First-principles data

Formula, Symmetry, Theory, Formation energy [eV/atom]
Zr30In5CBi18, R-3m, r²SCAN, -0.47
Pd3AgAu5, P31m, r²SCAN, -0.08
Sc3Zr2Ni5Sn5, Imm2, r²SCAN, -0.68
TiNbB2, Cmcm, r²SCAN, -0.75
NaLaTi3Bi5, C2/m, r2SCAN+rVV10, -0.52
Ba4Nb6O13, P4mm, r²SCAN, -2.79
CsSc4SiO2Te2, P4/mmm, r²SCAN, -2.01
BeNiF6, R-3, HSEsol, -2.12
LiCu3SiTe4, Pnma, r²SCAN, -0.22
LiTa3N4, P-3m1, r²SCAN, -1.12
Ba3Ni17Ga10, P-3m1, r²SCAN, -0.31
Hf2SnSiO8, I-42m, r²SCAN, -3.01
InMo3O6, P21/m, r2SCAN+rVV10, -1.81
RuNbO4, P-421m, r²SCAN, -2.13
Mo2AlB2, I-4m2, r²SCAN, -0.48
C53O, F-43m, HSE06, 0.19